[derived from HSE06 and from r2SCAN's bands with HSE06's correction to the gap (with spin-orbit coupling)] BrIMg (space group P3m1, #156), temperature: 300, carriers: holes, doping: 19: theoretical band gap with spin-orbit coupling = 3.89 eV
[derived from HSE06 and from r2SCAN's bands with HSE06's correction to the gap (with spin-orbit coupling)] ordered AuBr0.5Cl0.5 (space group Cmm2, #35), temperature: 300, carriers: holes, doping: 19: theoretical band gap with spin-orbit coupling = 2.45 eV